Li4Zn4AsP3 (P-43m) was studied in DFT-HSE06 (remark: doubtful: it includes the strain energy of another functional's geometry), where its excess enthalpy over a mechanical mixture of F-43m LiZnP and F-43m LiZnAs equals 3.450 meV per atom.